Computed values

According to DFT-r2SCAN, LiSn2P2 (P-3m1) has a cell volume per atom of 23 Å³/atom. At the r2SCAN+U level, MgVSiO4 (Cmcm) shows a cell volume per atom of 11 Å³/atom. At the DFT-r2SCAN level, GdPaAs₂ (P4/mmm, No. 123) shows a cell volume per atom of 25 Å³/atom. According to r2SCAN+rVV10, CsTeO₃ (R3m, No. 160) has a cell volume per atom of 17 Å³/atom.